PBE run on YScAlN₃ (P3m1, no. 156) finished: lattice parameter a = 3.209 Å, cell length c = 7.776 Å
r2SCAN+D3(BJ) run on ordered Sb₂Se₀.₅Te₂.₅ (P2/m, no. 10) finished: lattice parameter a = 7.328 Å, cell parameter along the b axis = 4.233 Å, cell length c = 10.54 Å, ρ = 6.278 g cm⁻³, mean NN distance = 2.997 Å, β (conventional cell) = 103.2 °
PBEsol run on InAl2P2As (P3m1), O substituting for P (next to 1 Al and 3 In), 1 in 8 finished: lattice parameter a = 3.973 Å, cell length c = 9.694 Å, average nearest-neighbor distance at the 4-coordinate dopant site = 2.217 Å, atomic volume change ΔΩ/Ω0 = -3.445 %
PBE run on covellite CuS (P63/mmc) finished: lattice parameter a = 3.820 Å, cell length c = 16.54 Å, ρ = 4.556 g cm⁻³, mean NN distance = 2.215 Å, shortest nearest-neighbor distance = 2.121 Å; vs experimental value: a = 3.79 Å (covellite), density = 4.6 g/cm³ (hexagonal, 298 K)
LDA run on Nb4AsP3 (Cm), Sn substituting for P (site 2 of 3), under +1% of biaxial strain in the (001) plane ({101} on the underlying tetragonal axes), 1 in 9 finished: lattice parameter a = 11.90 Å, cell parameter along the b axis = 3.350 Å, cell length c = 6.766 Å, average nearest-neighbor distance at the 6-coordinate dopant site = 2.665 Å, atomic volume change ΔΩ/Ω0 = 1.842 %
PBEsol run on Ni₆GaSi (P4/mmm, no. 123), Pt_Ni center (next to 8 Ni and 4 Si), Pt doping level: 8.33% finished: lattice parameter a = 3.534 Å, cell length c = 7.076 Å, average nearest-neighbor distance at the 12-coordinate dopant site = 2.514 Å, atomic volume change ΔΩ/Ω0 = 3.538 %
PBEsol run on HfTa₂NbN₄ (P-6m2, no. 187), Ti_Hf center, 1 out of 4 finished: lattice parameter a = 2.974 Å, cell length c = 10.99 Å, average nearest-neighbor distance at the 6-coordinate dopant site = 2.199 Å, atomic volume change ΔΩ/Ω0 = -1.055 %
PBEsol run on antifluorite Rh₂P finished: lattice parameter a = 5.483 Å, ρ = 9.541 g cm⁻³, mean NN distance = 2.374 Å, shortest nearest-neighbor distance = 2.374 Å; vs experimental value: a = 5.502 Å (anti-fluorite, 298 K), density = 9.13 g/cm³ (cubic)